r2SCAN meta-GGA run on Pt at the Σ11 (113)[1-10] symmetric tilt grain boundary of fcc Cu, Cu substitutional site, 2.2 Å off the boundary plane, 1 solute/0.85 nm² (remark: this method missed its lab check) finished: impurity segregation energy with respect to the substitutional position in bulk Cu (negative = attractive) = -0.02 eV
r2SCAN meta-GGA run on P at the coincidence interface of Cu(111) with Ta-terminated rock-salt TaN(111), one solute atom per 0.72 nm², matched at 13:9 surface cells, rotated by 13.9°, TaN strained by -2.3% and -2.3% (remark: not checked against measurements; an idealized interface, with no sites tried inside the TaN; the partner has distorted) finished: E_seg at the most favorable segregation site, relative to a substitutional site in bulk Cu (negative if bound) = -1.15 eV
r2SCAN meta-GGA run on Y at the coincidence heterointerface formed by Ta-terminated trigonal Ta₂N(0001) and Cu(111), solute substitution for Cu at a distance of 3.3 Å from the interface plane, one solute per 0.72 nm², 13:9 surface-cell coincidence, 13.9° rotation, strain on Ta₂N -1.2% and -1.2% (remark: not checked against measurements; an idealized interface, with no sites tried inside the Ta2N) finished: impurity segregation energy with respect to the substitutional position in bulk Cu (negative = attractive) = 0.15 eV
r²SCAN+rVV10 run on Pt at the coincidence interface of Cu(111) with two sheets of graphene, one solute atom per 0.66 nm², matched at 12:13 surface cells, rotated by 16.1°, graphene strained by -1.5% and -1.5% (remark: not checked against measurements; an idealized interface, with no sites tried inside the graphene) finished: E_seg at the most favorable segregation site, relative to a substitutional site in bulk Cu (negative if bound) = -0.19 eV
rev-vdW-DF2 run on titanium at the coherent interface between copper (111) and bilayer hexagonal BN, solute coverage 1 atom per 0.66 nm², 1:1 coincidence cell, 0° rotation, BN strained 0.7% and 0.7% (remark: not checked against measurements; an idealized interface, with no sites tried inside the BN) finished: E_seg at the most favorable segregation site, relative to a substitutional site in bulk Cu (negative if bound) = -0.04 eV
r2SCAN meta-GGA run on Ar at the Cu(111)/bcc Ta(110) coincidence interface, 1 solute per 0.78 nm², 14:10 surface unit cell match, twist angle 10.2°, Ta strain 3.1% and -2.7% (remark: not checked against measurements; an idealized interface, with no sites tried inside the Ta) finished: E_seg at the most favorable segregation site, relative to a substitutional site in bulk Cu (negative if bound) = -0.53 eV
r2SCAN meta-GGA run on F at the coincidence interface of Cu(111) with Ti-terminated TiN(111), one solute atom per 0.66 nm², matched at 4:3 surface cells, rotated by 30°, TiN strained by -2.4% and -2.4% (remark: not checked against measurements; an idealized interface, with no sites tried inside the TiN) finished: E_seg at the most favorable segregation site, relative to a substitutional site in bulk Cu (negative if bound) = -1.63 eV
RPBE run on Zn at the coincidence boundary between Cu (111) and hexagonal wurtzite AlN (000-1) terminated by N, solute coverage 1 atom per 0.72 nm², 13:9 coincidence cell, 13.9° rotation, AlN strained -2.2% and -2.2% (remark: not checked against measurements; an idealized interface, with no sites tried inside the AlN; the cell's two interfaces act on each other across the thin layer) finished: E_seg at the most favorable segregation site, relative to a substitutional site in bulk Cu (negative if bound) = -0.51 eV
r2SCAN meta-GGA run on Rh segregant at the coincidence interface between Cu(111) and β-Si₃N₄(0001), on the highest-compression Cu site, 1 solute per 0.50 nm², 9:1 surface-cell ratio, 0° in-plane rotation, Si₃N₄ under -0.3% and -0.3% strain (remark: not checked against measurements; an idealized interface, with no sites tried inside the Si3N4) finished: impurity segregation energy with respect to the substitutional position in bulk Cu (negative = attractive) = -0.04 eV
r2SCAN meta-GGA run on zirconium at the coincidence-lattice interface of copper (111) with the aluminum-terminated (0001) face of α-phase Al₂O₃, substituting on the most open Cu site, one solute atom per 0.72 nm², matched at 13:4 surface cells, rotated by 13.9°, Al₂O₃ strained by -4.2% and -4.2% (remark: not checked against measurements; an idealized interface, with no sites tried inside the Al2O3; the cell's two interfaces act on each other across the thin layer; the solute relaxes over 1 Å off that site) finished: impurity segregation energy with respect to the substitutional position in bulk Cu (negative = attractive) = -2.46 eV
r2SCAN meta-GGA run on Co-segregated Cu(111)/Mo(110) coincidence interface, Cu-site substitution (most open site), one solute atom every 1.11 nm², 10:8 lattice match of surface cells, rotated 5.3°, Mo under 0.3% and -1.7% strain (remark: not checked against measurements; an idealized interface, with no sites tried inside the Mo) finished: impurity segregation energy with respect to the substitutional position in bulk Cu (negative = attractive) = -0.21 eV